{"compound": "Si-terminated C49-TiSi2(021) slab (cell edges a < c < b) with adsorbed CH2NH", "method": "rev-vdW-DF2", "remark": "the surface itself rearranges", "shortest C–Si bond length between adsorbate and surface [Å]": 1.90, "shortest N–Ti bond length between adsorbate and surface [Å]": 2.19, "C–H bond length in the adsorbate [Å]": 1.10, "C–N bond length in the adsorbate [Å]": 1.49, "N–H bond length in the adsorbate [Å]": 1.03}